Simulation summary

- rhombohedral LiScSn₂O₆ (space group R3), -2.4% uniaxial strain along [0001]: rigid-ion Morse (force field) E_strained − E_unstrained 4.351 meV per atom, axial stress under uniaxial loading (tensile positive) -4.992 GPa
- cubic ZrPtGe (space group F-43m), -3% biaxial strain in the (001) plane: PET-OMat-S (machine-learned potential) E_strained − E_unstrained 22.18 meV per atom, mean in-plane normal stress in the tension-positive convention -6.076 GPa
- MgO (space group Fm-3m), +2.25% uniaxial strain along [111], other dimensions held: rigid-ion Morse (force field) E_strained − E_unstrained 4.550 meV per atom, axial stress under uniaxial loading (tensile positive) 6.731 GPa
- alpha′-Ag3In (space group Pm-3m), +1% uniaxial strain along [111], other dimensions held: LAK (remark: doubtful: the k-mesh, or the interpolation on it, may be too coarse) E_strained − E_unstrained 1.790 meV per atom, axial stress under uniaxial loading (tensile positive) 0.879 GPa
- post-perovskite MgGeO3 (space group Cmcm), -0.5% biaxial strain in the (100) plane: rigid-ion Morse (force field) E_strained − E_unstrained 0.623 meV per atom, mean in-plane normal stress in the tension-positive convention -2.131 GPa
- trigonal Ga₂AlBP₄ (space group P3m1), +1.5% biaxial strain in the (10-10) plane: PET-MAD-S 1.6 (machine-learned potential) E_strained − E_unstrained 5.548 meV per atom, mean in-plane normal stress in the tension-positive convention 3.144 GPa
- rhombohedral Ga₃AlAs₂Sb₂ (space group R3m), +2% uniaxial strain along [1-100]: PBEsol E_strained − E_unstrained 2.374 meV per atom, axial stress under uniaxial loading (tensile positive) 1.585 GPa
- Ruddlesden-Popper K₃Zn₂F₇, +0.8% biaxial strain in the (100) plane: PBEsol E_strained − E_unstrained 0.640 meV per atom, mean in-plane normal stress in the tension-positive convention 0.871 GPa
- cubic palladium (Pd) (space group Fm-3m), +2.4% uniaxial strain along [110]: EAM (force field) E_strained − E_unstrained 2.406 meV per atom, axial stress under uniaxial loading (tensile positive) 2.038 GPa
- trigonal Sn₃S₂Se₄ (space group P3m1), -1% uniaxial strain along [0001]: SevenNet-l3i5+D3(BJ) (machine-learned potential) E_strained − E_unstrained 0.168 meV per atom, axial stress under uniaxial loading (tensile positive) -0.220 GPa
- rhombohedral Al₂NP (space group R3m), -4.5% biaxial strain in the (0001) plane: rSCAN E_strained − E_unstrained 50.24 meV per atom, mean in-plane normal stress in the tension-positive convention -12.38 GPa
- HfNb2N (space group P4/nmm), +3% biaxial strain in the (001) plane: PBEsol E_strained − E_unstrained 23.81 meV per atom, mean in-plane normal stress in the tension-positive convention 8.324 GPa
- orthorhombic ordered In₀.₂₅Al₀.₇₅N (space group Amm2), -2.4% uniaxial strain along [100]: PET-OMat-S (machine-learned potential) E_strained − E_unstrained 5.888 meV per atom, axial stress under uniaxial loading (tensile positive) -6.687 GPa
- Rb2HgGeSe4 (space group I-42m), -0.5% biaxial strain in the (100) plane: rSCAN E_strained − E_unstrained 0.377 meV per atom, mean in-plane normal stress in the tension-positive convention -0.289 GPa
- tetragonal LaPtIn₃ (space group I4mm), +2% biaxial strain in the (001) plane, other dimensions held: PET-OMAD-S (machine-learned potential) (remark: doubtful: it relaxed to a cell whose proportions differ from the given one's by over 8%) E_strained − E_unstrained 8.861 meV per atom, mean in-plane normal stress in the tension-positive convention 2.795 GPa
- tetragonal Ru₂Rh₄In₅Ga (space group I4mm), +3% uniaxial strain along [110]: PET-MAD-S 1.6 (machine-learned potential) E_strained − E_unstrained 5.749 meV per atom, axial stress under uniaxial loading (tensile positive) 3.709 GPa
- tetragonal BaYSe₂F (space group P4/mmm), -3% biaxial strain in the (001) plane: BEEF-vdW E_strained − E_unstrained 23.70 meV per atom, mean in-plane normal stress in the tension-positive convention -4.744 GPa
- Mg3ZnO4 (space group Cmmm), +2% biaxial strain in the (001) plane, other dimensions held: PBEsol E_strained − E_unstrained 8.783 meV per atom, mean in-plane normal stress in the tension-positive convention 7.527 GPa
- GeSb4Se7 (space group P-3m1), +3% shear strain between [1-100] and [0001]: optPBE-vdW E_strained − E_unstrained 1.520 meV per atom, τ_shear 0.604 GPa
- monoclinic B₄N₃P (space group Cm), -1% biaxial strain in the (001) plane: PBEsol E_strained − E_unstrained 3.299 meV per atom, mean in-plane normal stress in the tension-positive convention -7.261 GPa
- tetragonal Mg₂AgInSe₄ (space group I-42m), +1.5% biaxial strain in the (100) plane: r2SCAN E_strained − E_unstrained 1.578 meV per atom, mean in-plane normal stress in the tension-positive convention 0.615 GPa
- monoclinic ordered PbSe₀.₈Te₀.₂ (space group C2/m), -0.75% uniaxial strain along [001]: SevenNet-0 (machine-learned potential) E_strained − E_unstrained 0.161 meV per atom, axial stress under uniaxial loading (tensile positive) -0.219 GPa
- rhombohedral MgAl₂SnO₆ (space group R3), +0.5% biaxial strain in the (0001) plane: LDA E_strained − E_unstrained 0.704 meV per atom, mean in-plane normal stress in the tension-positive convention 2.360 GPa
- tetragonal KAgSe (space group P4/nmm), +3.6% shear strain between [001] and [110]: r²SCAN+D3(BJ) E_strained − E_unstrained 1.211 meV per atom, τ_shear 0.428 GPa
- orthorhombic In₂Al₂NP₃ (space group Pmm2), +3% uniaxial strain along [010]: r2SCAN E_strained − E_unstrained 7.259 meV per atom, axial stress under uniaxial loading (tensile positive) 3.820 GPa
- trigonal SnBi₄S₇ (space group P-3m1), +1.2% uniaxial strain along [11-20]: LDA E_strained − E_unstrained 0.824 meV per atom, axial stress under uniaxial loading (tensile positive) 0.912 GPa
- tetragonal Cs₂PoI₆ (space group I4/m), +1.5% biaxial strain in the (001) plane: PBEsol E_strained − E_unstrained 0.506 meV per atom, mean in-plane normal stress in the tension-positive convention 0.157 GPa
- hexagonal LaFBr₂ (space group P6₃/mmc), -0.75% uniaxial strain along [11-20]: rVV10 E_strained − E_unstrained 0.333 meV per atom, axial stress under uniaxial loading (tensile positive) -0.528 GPa
- Mg2AgAlSe4 (space group I-42m), +1.6% biaxial strain in the (001) plane: PBEsol E_strained − E_unstrained 1.803 meV per atom, mean in-plane normal stress in the tension-positive convention 0.710 GPa
- ferroelectric LiTaO3 (space group R3c), +1.5% biaxial strain in the (0001) plane: PBEsol E_strained − E_unstrained 2.913 meV per atom, mean in-plane normal stress in the tension-positive convention 3.317 GPa
- InAl3N2As2 (space group P3m1), +1.2% shear strain between [1-100] and [11-20]: MACE-MPA-0 (machine-learned potential) E_strained − E_unstrained 0.188 meV per atom, τ_shear 0.281 GPa
- monoclinic Au₄H₄SeS₃ (space group Cm), -1.6% biaxial strain in the (100) plane: rVV10 E_strained − E_unstrained 0.580 meV per atom, mean in-plane normal stress in the tension-positive convention -0.301 GPa